Calculated properties

Compound & Symmetry & Case & Theory & Remark & Result \\
\hline
Y₂In₂S & R-3m & - & DFT (r2SCAN) & - & cell volume per atom 26.5 Å³/atom \\
PtRh & Pmmn & - & DFT (PBEsol) & - & bulk elastic modulus 293 GPa \\
antiperovskite Ca₃SnO & Pm-3m & ε_biax = +1.5% in the (111) plane & optB88-vdW & - & min. optical phonon freq. at Γ (imag. as negative) 102.5 cm^-1 \\
CdZn₃Te₄ & P-4m2 & ε_biax = +0.8% in the (001) plane & CAM-B3LYP & - & theoretical direct band gap 4.333 eV \\
Sn3SeS5 & P3m1 & - & rVV10 & without LO-TO splitting & ω_max(Γ) 323 cm^-1 \\
Ru₃HgSiGe & I4/mmm & - & hybrid DFT (HSE06) & - & c33 325.7 GPa; c44 51.17 GPa; ν_VRH 0.340; polycrystalline longitudinal elastic wave velocity v_l 5.213 km/s; v_t (polycrystal) 2.570 km/s; Debye characteristic temperature from elastic data 355.7 K \\
MgLaCuP2 & P3m1 & -0.8% biaxial strain in the (11-20) plane & DFT (PBEsol) & - & strain energy E_s 1.322 meV/atom; average in-plane stress (σ_xx + σ_yy)/2 (tensile > 0) -1.339 GPa \\
Na₂H₆GeO₆ & R-3 & - & hybrid DFT (HSE06) & - & theoretical bandgap energy 6.21 eV \\
Y2RuSi & P4/mmm & - & OFR2 & - & E_form -0.45 eV/atom \\
Pb2BiNbO6 & C2/m & - & WC & doubtful: it includes the strain energy of another functional's geometry & E_form -1.71 eV/atom \\
VMoN2 & P312 & - & hybrid DFT (HSE06) & - & DOS within ~0.4 eV of E_F 0.356 states/eV per atom \\
VNi₂Si₂ & I4/mmm & - & WC & - & net magnetic moment μ 0.19 μB per atom \\
ScAsS & P4/nmm & - & PET-OMat-S (machine-learned potential) & - & bulk elastic modulus 89 GPa \\
InGaAl₃As₅ & R3m & lattice parameters set to InGaAl₃P₅ values & hybrid DFT (HSE06) & - & theoretical bandgap energy 1.34 eV \\
LiCaCoH₆ & F-43m & - & PBEsol+DMFT & - & largest persistent d-electron local moment in the paramagnet 0.013 μB; maximum instantaneous local moment of a d shell 1.183 μB \\
MgZn₅O₆ & P-3m1 & under 6 GPa pressure & vdW-DF-cx & - & theoretical bandgap energy 1.56 eV \\
WZn & P2₁/m & - & hybrid DFT (HSE06) & doubtful: it includes the strain energy of another functional's geometry & E_form 0.22 eV/atom \\
ilmenite-type MnNiO3 & R-3 & - & PBEsol+DMFT & - & largest persistent d-electron local moment in the paramagnet 2.948 μB; maximum instantaneous local moment of a d shell 3.132 μB \\
Mg2ZnN2 & I4/mmm & -1.2% biaxial strain in the (100) plane & PBEsol on HSE06 bands + spin-orbit coupling & - & one-third of the trace of the electron mobility tensor at 300 K 240.3 cm²/(V s); mean electron mobility in the plane of strain at 300 K 218.5 cm²/(V s); electron mobility μ_e normal to the strain plane at 300 K 283.8 cm²/(V s); hole mobility at 300 K averaged over x, y and z 38.03 cm²/(V s); average μ_h in the strain plane at 300 K 56.13 cm²/(V s); hole mobility μ_⊥ at 300 K (perpendicular to the strain plane) 1.821 cm²/(V s) \\
La3AlO & Pm-3m & +2.25% shear strain between [110] and [001] & sX-LDA & - & theoretical bandgap energy 0.00 eV \\
PdAg₅ & Cmmm & - & EAM (force field) & - & min. optical phonon freq. at Γ (imag. as negative) 97.15 cm^-1 \\
Be₃Zn₃S₂Se₄ & Cm & - & DFT (PBEsol) & - & E_form -0.77 eV/atom \\
rhombohedral BiFeO₃ & - & ε_biax = -1% in the (10-10) plane & PBEsol+DMFT & - & largest persistent d-electron local moment in the paramagnet 4.682 μB; maximum instantaneous local moment of a d shell 4.711 μB \\
Mg₃Ni₂Cu & Cmmm & - & WC & doubtful & DOS within ~0.2 eV of E_F 0.441 states/eV per atom \\